Q: What does optB88-vdW//rev-vdW-DF2 give for Al(CH3)3 on N(CH3)2-precovered Mo(110) (4.5 N(CH3)2/nm²) (periodic surface cell of 1.12 square nanometres) (remark: the same calculation in rev-vdW-DF2 missed its lab check on clean surfaces; an adsorbed state may be short-lived; it binds differently on the clean surface)?
A: The change in adsorption energy from the clean surface (positive if weaker) is 1.16 eV.